First-principles data

Crystal  Symmetry  Case  Method  Result
Pd7AuSb2  I4/mmm  -  r²SCAN  average interband dielectric loss factor ε″ over the 800–2500 nm band 32
PbSnCl4  P21/c, monoclinic  -  r²SCAN+rVV10 shifted to the HSE06 gap  long-wavelength index of refraction 2.16; clamped-ion dielectric permittivity ε(∞) 4.66; refractive index at 589 nm 2.27; birefringence Δn at long wavelengths 0.008; Δn at 589 nm 0.010; reciprocal dispersive power 14
Y2Zr  I4/mmm, tetragonal  -  r²SCAN  single-crystal elastic constant C11 81.4 GPa; single-crystal elastic constant C12 3.4 GPa; single-crystal elastic constant C13 34.2 GPa; single-crystal elastic constant C33 58.0 GPa; single-crystal elastic constant C44 33.1 GPa; single-crystal elastic constant C66 11.4 GPa
ordered BaTe0.5Se0.5  P4/mmm, tetragonal  -  r²SCAN+rVV10  m_h (∥ ab) 0.63 m₀; c-axis hole effective mass 0.87 m₀
FrInSn  P4/nmm, tetragonal  -  r²SCAN  closest In–Sn contact distance 3.05 Å; closest Fr–Sn contact distance 3.87 Å
Rb2KCeCl6  P21/c  -  r²SCAN+U  saturation magnetisation μ_0M_s 0.034 T
La5SnBi4  I4/m, tetragonal  -  r²SCAN+rVV10  plasma frequency 2.44 eV; v_F,rms 4.02 ×10⁵ m/s; ρλ 36.4 ×10⁻¹⁶ Ω m²; min. plasma freq. 2.19 eV; maximum plasma frequency 2.86 eV; product of bulk resistivity and mean free path (ρ_0λ) along the optimal axis 25.6 ×10⁻¹⁶ Ω m²
CaAuScTe3  P21/m, monoclinic  -  r²SCAN+rVV10  single-crystal elastic constant C46 0.0 GPa
Sc4GaSnO  Cmcm, orthorhombic  -  r²SCAN  scandium 3d density of states at the Fermi energy per eV per scandium atom 0.83; gallium 4s density of states at the Fermi energy per eV per gallium atom 0.007; gallium 4p density of states at the Fermi energy per eV per gallium atom 0.11; tin 5s density of states at the Fermi energy per eV per tin atom 0.005; tin 5p density of states at the Fermi energy per eV per tin atom 0.059; oxygen 2p density of states at the Fermi energy per eV per oxygen atom 0.019
Ca3RhIn3Sn2  P-62m  -  HSE06  calculated electronic band gap 0.00 eV
LiBaLaCl6  P-31c, trigonal  -  r²SCAN+rVV10 shifted to the HSE06 gap  n(E ⊥ c) at 589 nm 1.70; real part of the refractive index for E ∥ c at 589 nm 1.68
La5IrSn2  Pbam, orthorhombic  193Ir Mössbauer parameters  r²SCAN  Ir IS vs. Ir metal 3.16 mm/s
SrGeSe2  Pmn21  -  r²SCAN+rVV10 shifted to the HSE06 gap  refractive index n_a at 589 nm 3.81; refractive index along the b axis at 589 nm 3.33; real part of the refractive index for E ∥ c at 589 nm 3.05
MgCu3Ga3  R-3  -  r²SCAN  Fermi-level density of states 0.22 per eV per atom
TaNi2B2  I4/mmm, tetragonal  -  r²SCAN  magnitude of m_s(Ni) with SOC 0.16 Bohr magnetons
Ca4La2As3O2  I4/mmm  -  r²SCAN  volume 23.1 A^3/atom